Ge2SiC(100) surface (Pmn2_1) (7.7 Å thick) was studied in DFT (LDA) (remark: doubtful: it includes the strain energy of another functional's geometry), where its surface energy per unit area equals 1.6 J m⁻².
W2MoSi6(100) surface (C2/m) (17.6 Å thick) was studied in SevenNet-l3i5 (machine-learned potential), where its surface energy per unit area equals 2.4 J m⁻².
rock-salt NiO(110) surface (7.4 Å thick) was studied in DFT-PBE (remark: not the ground state; doubtful), where its surface energy per unit area equals 0.7 J m⁻².
Within DFT-PBE, the (100) surface of GaPO4 (I-4) (7.5 Å film) is found to have a surface energy per unit area of 0.9 J m⁻².
Within DFT-r2SCAN, the (111) surface of Ta (Im-3m) (13.3 Å film) (remark: doubtful: it includes the strain energy of another functional's geometry) is found to have a surface energy per unit area of 3.0 J m⁻². Measurements on Ta (bcc, Im-3m) find a mean surface energy of 2.8 J/m².
The (100) surface of In3AsSb2 (Imm2) (6.9 Å film) was studied in PBEsol+D3 (remark: doubtful: it includes the strain energy of another functional's geometry), where its surface energy per unit area equals 0.6 J m⁻².
WMoSi4(110) surface (Cmme) (3.9 Å thick) was studied in DFT (LDA) (remark: doubtful: it includes the strain energy of another functional's geometry), where its surface energy per unit area equals 2.9 J m⁻².
WMo2(001) surface (I4/mmm) (14.1 Å thick) was studied in DFT (LDA) (remark: doubtful: it includes the strain energy of another functional's geometry), where its surface energy per unit area equals 3.7 J m⁻².
CoPdAs(100) surface (Pnma) (13.0 Å thick) was studied in DFT-PBE, where its surface energy per unit area equals 1.4 J m⁻².
rutile TiO2(100) surface (11.6 Å thick) was studied in DFT-PBE, where its surface energy per unit area equals 0.6 J m⁻². Experimentally, TiO2 (rutile, P42/mnm) has a mean surface energy of 2.2 J/m² (calorimetry).
Within DFT-PBEsol, NbP(110) surface (I4_1md) (7.0 Å thick) (remark: doubtful: it includes the strain energy of another functional's geometry) is found to have a surface energy per unit area of 2.5 J m⁻².
Within MACE-MPA-0 (machine-learned potential), MgZn2O3(001) surface (Immm) (18.0 Å thick) is found to have a surface energy per unit area of 1.4 J m⁻².
TiGeSi(001) surface (C2/c) (8.7 Å thick) was studied in SevenNet-l3i5 (machine-learned potential), where its surface energy per unit area equals 1.4 J m⁻².
gamma-Y2Si2O7(010) surface (10.8 Å thick) was studied in rev-vdW-DF2 (remark: doubtful: it includes the strain energy of another functional's geometry), where its surface energy per unit area equals 1.2 J m⁻².
Within DFT-PBEsol, Fe3Sn(110) surface (Fm-3m) (4.2 Å thick) is found to have a surface energy per unit area of 1.6 J m⁻².
The (0001) surface of MnFe2Ni9 (P-3m1) (12.1 Å film) was studied in DFT-PBEsol, where its surface energy per unit area equals 2.4 J m⁻².
Within r2SCAN+D3(BJ), ScInN2(10-10) surface (R-3m) (3.8 Å thick) is found to have a surface energy per unit area of 2.1 J m⁻².
B3N2P(11-20) surface (P3m1) (4.1 Å thick) was studied in DFT-PBE (remark: doubtful: it includes the strain energy of another functional's geometry), where its surface energy per unit area equals 1.0 J m⁻².
Sr2AuC(001) surface (Cmcm) (10.0 Å thick) was studied in DFT-PBEsol, where its surface energy per unit area equals 0.6 J m⁻².
W2Mo(001) surface (I4/mmm) (14.2 Å thick) was studied in BLYP (remark: doubtful: it includes the strain energy of another functional's geometry), where its surface energy per unit area equals 3.4 J m⁻².
Within DFT-PBEsol, HfSiC2(11-20) surface (R3m) (4.9 Å thick) is found to have a surface energy per unit area of 1.9 J m⁻².
Within PET-OMat-S (machine-learned potential), Nb2CN(100) surface (C2/m) (20.0 Å thick) is found to have a surface energy per unit area of 1.1 J m⁻².
Within DFT-PBEsol, InGa3As2Sb2(11-20) surface (P3m1) (8.6 Å thick) (remark: doubtful: it includes the strain energy of another functional's geometry) is found to have a surface energy per unit area of 0.4 J m⁻².
Within MACE-MPA-0 (machine-learned potential), the (100) surface of orthorhombic PtSi (Pnma) (11.3 Å film) is found to have a surface energy per unit area of 1.5 J m⁻².